Computed values

scheelite-type DyVO₄ | r2SCAN meta-GGA (remark: 4f levels left out) | hull distance: 22 meV per atom | density: 6.54 g/cm3
Ta₄CP₂ (P-62m, No. 189) | r2SCAN meta-GGA | reflectance at 450 nm: 50 % | reflectance at 550 nm: 52 % | reflectance at 633 nm: 53 % | reflectance at 650 nm: 54 %
CsNiPaTe3 (P21/m) | r2SCAN+rVV10 | magnetization: 0.005 T | spin polarization at the Fermi level: 66 %
C₂H₆FeO₆ (P2₁/c, No. 14) | r2SCAN+U+rVV10 | G: 11.1 GPa | modulus of elasticity in tension: 29.5 GPa | Poisson's ratio σ: 0.32 | density: 2.14 g/cm3 | B: 27.0 GPa | universal anisotropy factor AU: 0.77
Tb₄IrIn (F-43m, No. 216) | r2SCAN meta-GGA | reflectance at 450 nm: 54 % | reflectance at 550 nm: 49 % | reflectance at 633 nm: 45 % | reflectance at 650 nm: 45 %
Nb₁₄WPt (Cmmm, No. 65) | r2SCAN meta-GGA | CIE 1976 lightness: 83 | CIELAB a*: 1 | CIELAB b* (+ yellow, − blue): 4 | C*ab: 4
RhAl₇ (Fm-3m, No. 225) | r2SCAN meta-GGA | DOS at the Fermi level: 0.38 per eV per atom
SrIrGe (P4/nmm) | r2SCAN+rVV10 | wavelength of the dip in R(λ): 440 nm | reflectivity at the dip: 30 %
RbAg₂CeCl₈ (P-1, No. 2) | r2SCAN+rVV10 | electron DOS effective mass: 5.8 m0 | effective density of states in the conduction band at 300 K: 3.5e+20 cm^-3 | CB1–CB2 separation within the CBM spin channel: 0.45 eV | hole mass: 4.1 m0 | hole DOS mass mdh: 8.1 m0 | effective valence band density of states (300 K): 5.8e+20 cm^-3
CsIrTaO₆ (Imma, No. 74) | r2SCAN meta-GGA | Ir-site μ_spin magnitude (incl. SOC): 0.92 Bohr magnetons
K₂LiTiAs₂ (Ibam, No. 72) | r2SCAN+rVV10 shifted to the HSE06 gap | refractive index in the long-wavelength limit: 2.48 | electronic dielectric constant: 6.16 | index of refraction at 589 nm: 2.82 | long-wavelength birefringence: 0.393 | Δn(589 nm): 0.701 | direct-transition absorption onset at α = 1 × 10⁴ cm⁻¹: 1.76 eV
NbRh (Pmma, No. 51) | r2SCAN meta-GGA | Nb-site Vzz: 0.70 ×10²¹ V/m² | EFG asymmetry parameter η at the Nb site: 0.90 | abs(CQ) for Nb: 5.38 MHz | maximum niobium nuclear quadrupole resonance (NQR) frequency: 0.835 MHz | Rh-site Vzz: -3.32 ×10²¹ V/m² | EFG asymmetry parameter η at the Rh site: 0.78
Ca₂UPuP₄ (P2/m, No. 10) | r2SCAN meta-GGA | m(U): 1.64 Bohr magnetons | m(Pu): 4.49 Bohr magnetons
SrCa5Zn6 (Cmmm) | r2SCAN meta-GGA | wavelength of the dip in R(λ): 650 nm | reflectivity at the dip: 44 %
NaEuBO3 (C2/m) | r2SCAN meta-GGA | europium 5d occupation number per atom: 0.8 | occupied Eu 5d band center relative to the valence band maximum: -6.44 eV | europium 4f occupation number per atom: 7.0 | occupied Eu 4f band center relative to the valence band maximum: -0.20 eV | boron 2p occupation number per atom: 1.1 | occupied B 2p band center relative to the valence band maximum: -8.09 eV
AgCuGa₂Te₂Se₂ (C2, No. 5) | r2SCAN+rVV10 | bulk modulus: 59 GPa